DFT results

Calculations on Co on Mg's site in wolframite-type MgMoO4 (space group P2/c) (in the growth that favours it most) with r²SCAN with HSE06 band edges (remark: further charges may be stable) yield a defect formation energy at mid-gap of 0.02 eV.
With r²SCAN+rVV10 with HSE06 band edges, we obtain for the MgO(100)/Pb2ZrTiO6(110) [perovskite (100)] heterojunction (remark: this method missed its lab check) a barrier height for electrons going from Pb2ZrTiO6 to MgO of 2.89 eV.
Calculations on the 193Ir Mössbauer resonance in Sc-Rh-Ir compound Sc4Rh3Ir (space group I4/mmm, #139) with DFT (r2SCAN) yield an Ir quadrupole splitting of -0.12 mm/s, an iridium electric field gradient (Vzz) of -0.75 ×10²¹ V/m² and a (Vxx − Vyy)/Vzz at the Ir site of 0.00.
With DFT (r2SCAN), we obtain for the 197Au Mössbauer resonance in Pm3AuO6 (promethium gold oxide) (space group P-1, #2) an Au quadrupole splitting of 1.60 mm/s, a gold electric field gradient (Vzz) of 14.6 ×10²¹ V/m² and a (Vxx − Vyy)/Vzz at the Au site of 0.45.
With r²SCAN+U, we obtain for CrVMoO7 (chromium vanadium molybdenum oxide) (space group P-1, #2) (temp. 600 K) a percent of heat-carrying phonon scattering due to four-phonon processes of 18 and a wave-like tunneling share of κL in percent of 31.
With r²SCAN with spin–orbit coupling, we obtain for Bi3InO7 (bismuth indium oxide) (space group C222_1, #20) (remark: The undoped crystal's own electrons and holes change the coefficient by 10 μV/K or more up to 10¹⁹ per cm³ at 300 K, up to 10²⁰ at 600 K and up to 10²¹ at 900 K, and the second set's often at heavier doping and lower temperature too. Those values hang on the gap, and on giving electrons and holes the same relaxation time. r2SCAN usually makes a gap too narrow. HSE06 gives these bands a gap of 0.39 eV) an intrinsic Scc(300 K) of 64 μV K⁻¹ and an intrinsic Scc(600 K) of 112 μV K⁻¹.
With DFT (r2SCAN), we obtain for Sr6Co(CN2)2N3 (space group P2_12_12, #18) (temp. 300 K) a lattice thermal conductivity κl in the c direction of 2.3 W/(m·K).
With DFT (r2SCAN), we obtain for the Ta-Pd-Au compound TaPd2Au (space group Pmmm, #47) a gold electric field gradient (Vzz) of 9.54 ×10²¹ V/m², a (Vxx − Vyy)/Vzz at the Au site of 0.01, an Au quadrupolar coupling constant CQ (absolute value) of 126 MHz and a highest ν_NQR(Au) of 63.1 MHz.
With DFT (r2SCAN), we obtain for TaNi2Ir (space group Cmcm) an iridium electric field gradient (Vzz) of 12.8 ×10²¹ V/m², a (Vxx − Vyy)/Vzz at the Ir site of 0.85, an Ir quadrupolar coupling constant CQ (absolute value) of 253 MHz and a highest ν_NQR(Ir) of 141 MHz.
With r²SCAN+rVV10, we obtain for AgAu2SiTe4 (space group I-42m) a gold electric field gradient (Vzz) of -1.98 ×10²¹ V/m², a (Vxx − Vyy)/Vzz at the Au site of 0.00, an Au quadrupolar coupling constant CQ (absolute value) of 26.2 MHz and a highest ν_NQR(Au) of 13.1 MHz.
With r²SCAN with spin–orbit coupling, we obtain for TaWNi14 (space group P4/mmm) an orbital magnetic moment of tungsten with spins along the b axis of 0.002 Bohr magnetons and a mL(W) with spins along the a direction of 0.001 Bohr magnetons.
Calculations on an interstitial Cl atom (Cl(i)) in glassy La18.18Hf18.18O63.64 with hybrid DFT (HSE06) (remark: this method missed its lab check; a learned potential made the glass) yield a spread (1σ) across sites of the vertical defect level above Ev for charge 0 to -1 of 0.27 eV.
With DFT (r2SCAN), we obtain for the Mg-Pt-Al compound Mg3Pt2Al (space group Fd-3m, #227) a platinum electric field gradient (Vzz) of -11.6 ×10²¹ V/m² and a (Vxx − Vyy)/Vzz at the Pt site of 0.00.
Calculations on the Ni-Pt-Au compound Ni2Pt8Au (space group C2/m, #12) with DFT (r2SCAN) yield an Au quadrupolar coupling constant CQ (absolute value) of 39.3 MHz and a highest ν_NQR(Au) of 20.9 MHz.
With DFT (r2SCAN), we obtain for Ca2MgZnN (calcium magnesium zinc nitride) (space group P4/mmm, #123) a (Vxx − Vyy)/Vzz at the Ca site of 0.12.
Calculations on C14H18Cl2HgN2 (space group P-4b2, #117) with r²SCAN+rVV10 yield a (Vxx − Vyy)/Vzz at the N site of 0.24, a mercury electric field gradient (Vzz) of -28.8 ×10²¹ V/m² and a (Vxx − Vyy)/Vzz at the Hg site of 0.07.
Calculations on Hf substituting for Zn (HfZn) in ZnInGaO4 (zinc indium gallium oxide) (space group R3m, #160) (at the chemical potential limit most favorable to the defect) with r²SCAN with HSE06 band edges (remark: further charges may be stable) yield a defect formation energy at mid-gap of -1.69 eV.
Calculations on La2ZnGe (lanthanum zinc germanide) (space group P2_1/m, #11) with DFT (r2SCAN) yield a formation energy per atom of -0.67 eV per atom.
Calculations on α-Cu2P2O7 (temp. 300 K) with DFT (r2SCAN) yield a median phonon lifetime (heat-carrying modes, κ_max direction) of 3.6 ps.
With r²SCAN with HSE06 band edges, we obtain for a Ta-on-Nb antisite (TaNb) in Li4Ta3NbO12 (lithium tantalum niobium oxide) (space group R3, #146) (at the chemical potential limit most favorable to the defect) a defect formation energy at mid-gap of -0.05 eV.
With r²SCAN with spin–orbit coupling, we obtain for the Ti-Mn-Ga compound TiMn2Ga4 (space group I4/mmm, #139) a Ti orbital moment for magnetization along the c axis of -0.020 Bohr magnetons, a Mn orbital moment for magnetization along the c axis of 0.015 Bohr magnetons, a mL(Ti) with spins along the a direction of -0.019 Bohr magnetons and a mL(Mn) with spins along the a direction of 0.017 Bohr magnetons.
Calculations on As on O's site in wurtzite ZnO (space group P63mc) with r²SCAN with HSE06 band edges yield a (+/0) defect level above the top of the valence band of 1.44 eV and a (+/0) defect level below the bottom of the conduction band of 1.09 eV.
Calculations on Ca3Ni6Si2 (calcium nickel silicide) (space group Im-3m, #229) with DFT (r2SCAN) yield a magnetic moment per atom of 0.00 Bohr magnetons per atom.
Calculations on MgIn5Te8 (magnesium indium telluride) (space group C2, #5) with r²SCAN+rVV10 yield a second-order elastic constant C44 of 4.1 GPa, a second-order elastic constant C15 of -0.3 GPa and a second-order elastic constant C35 of 0.2 GPa.